beta-silicon nitride, Si-site Sc, charge 0, spin 1/2, about Cs symmetry; PBEsol on HSE06 geometries; total nitrogen spin population: 1.00 electrons; total scandium spin population: 0.00 electrons; total silicon spin population: 0.01 electrons
gas-phase ion-pair formation e⁻ + GeMe3(iPr) → GeMe3⁻ + iPr⁺ + e⁻; CCSD(T)//ωB97X-D3(BJ) (remark: not checked against measurements); thermodynamic energy threshold E$_{thr}$ at 0 K: 9.40 eV
the reaction AlH(CH3)2* → Al(CH3)2* + H* on Al/Ir-terminated IrAl(110) precovered with 2.9 CH2CHCH2 per nm², 1.02 nm² cell; harmonic transition-state theory on rev-vdW-DF2 (remark: this method missed its lab check on clean surfaces' barriers; an earlier saddle may be higher); 200 °C forward rate constant, log10(k/s⁻¹): 0.7; 300 °C forward rate constant, log10(k/s⁻¹): 2.9; 400 °C forward rate constant, log10(k/s⁻¹): 4.5; common logarithm of the rate constant of the back reaction in s⁻¹ per site, at 300 °C and unit coverages: 2.0; log10 γ (reaction probability per gas-phase collision with the surface, no blocking by the layer, 300 °C): 0.0
chlorinated ($\bar{1}$11) facet of m-HfO$_2$ carrying 9.2 Cl per square nanometre, reaction Hf* + Cl* + Hacnac(g) → Hf(acnac)* + HCl(g) (acnac = 4-iminopent-2-en-2-olate) at a top Hf atom (originally bonded to 4 O and 3 Cl), 1.31 nm² cell; HSE06-D3(BJ)//r2SCAN+rVV10 (remark: not checked against measurements; includes the strain of a crowded layer; may include a rearrangement of the surface); reaction energy of ligand uptake: -1.15 eV
AbA–BcB–CaC–BcB–AbA–BcB-stacked 6-layer MoS$_2$ slab, sites lettered from the bottom, anions in capitals; LDA (remark: not checked against measurements); lattice parameter fixed to that of the isolated monolayer: 3.120 Å; electrostatic potential offset between vacuum plateaus (top minus bottom): -85.4 mV; OOP 2D polarization (positive when pointing up): -0.756 pC/m
adsorbate-free Si$_{0.5}$Ge$_{0.5}$(001)-2×1, band of the scissor of SiH2 bonded to C and Si (one mode per cell) at the reacting site after the step SiH3CH3(g) → SiH2CH3* + H* (at the two atoms of one dimer (bare Si and bare Si)), 2.5 nm² cell; GGA-PBEsol (remark: not checked against measurements; the product may have lower forms); infrared band strength per cell for out-of-plane polarisation: 0.8 km/mol
Mo(110) with 0.5 ML O in threefold hollows, (2×1), band of the Si-O stretch of O bonded to three Mo and Si (mixed with the symmetric Mo-O stretch of O bonded to three Mo and Si; one mode per cell) at the reacting site after the step SiMe3(NMe2) → SiMe3* + NMe2*, 1.1 nm² cell; r2SCAN+rVV10 (remark: such values missed their lab check in r2SCAN+rVV10; the product may have lower forms); harmonic wavenumber: 760 cm-1; harmonic wavenumber with deuterium substituted for hydrogen: 765 cm-1
Nb_6 cluster on the bare buckled-dimer Ge(100) surface in its p(2×2) cell, lowest form found, unreacted with the surface; HSE06+D3(BJ)//r2SCAN+rVV10 (remark: the same calculation in r2SCAN+rVV10 missed its lab check; may include a change of the surface itself; an atom lies within the surface; a larger cell may hold a lower, longer shape; rests on an intact structure that is metastable against reacting with the surface); −E$_{form}$ per atom of the adsorbed cluster, relative to isolated adatoms (positive = stable): 0.36 eV; per-atom atomization energy of the supported cluster, to free atoms and the bare surface: 5.89 eV; E$_{frag}$ (4 + 2 atoms, fragments adsorbed): 0.09 eV
amorphous In-Ga-Zn-O (In:Ga:Zn = 3:1:1), O atom (bonded to 3 In; to 4 In without the defect; 3.81 Å from the defect) at interstitial H (charge +1; as a hydroxyl; nearest metals In at 2.3 Å, In at 2.6 Å, In at 2.7 Å, In at 2.9 Å and In at 3.3 Å); r²SCAN (remark: such values missed their lab check; a learned potential made the glass; includes a lasting rearrangement of the glass); oxygen-17 quadrupolar coupling C_Q: 3.89 MHz; electric field gradient asymmetry parameter: 0.58
Ga substituting for Al near the a-Al$_2$O$_3$/a-InGa$_3$Zn$_2$O$_8$ interface, 0.3 Å into the amorphous Al2O3 from interface 2, at a site bonded to 4 O; HISS (remark: one site in one model; involves a charge at which the stack's own anions bond to each other; the same calculation in HSE06 missed its lab check); defect effective U parameter centered on charge state +1: -0.71 eV
O(2×2)/Ru(0001) surface with hcp-site O at 1/4 ML coverage, surface Ru atom (bonded to 9 Ru, and to N and Si of the adsorbate; 1.2 Å below the adsorbate-free surface's top heavy atom) beside reacted SiH2(NEt2)2 (split into C8H20N2Si (on O and Ru) and 2 × H (on Ru)), coverage 0.57 per nm²; r2SCAN+rVV10 (remark: other products may be lower); minimum Ru–Ru bond length: 2.54 Å; longest Ru–Ru bond length: 2.90 Å; Ru–N bond length to the adsorbate: 2.32 Å; Ru–Si bond length to the adsorbate: 2.70 Å
InGaZnO$_4$ (IGZO) (space group No. 10), Ga-Li pair (Ga$_\text{Zn}$–Li$_\text{Zn}$), Ga and Zn ordered in rows, charge +1, spin 1/2, about C1 symmetry; r2SCAN on HSE06 geometries; total gallium spin population: -0.02 electrons; total indium spin population: 0.00 electrons; total lithium spin population: -0.01 electrons; total oxygen spin population: 1.01 electrons; total zinc spin population: 0.01 electrons